Computed values

crystal; space group; method; calculated band gap [eV]; lab value
orthorhombic S; Cmcm; vdW-DF2; 1.36; S (Fddd): band gap = 2.65 eV (direct)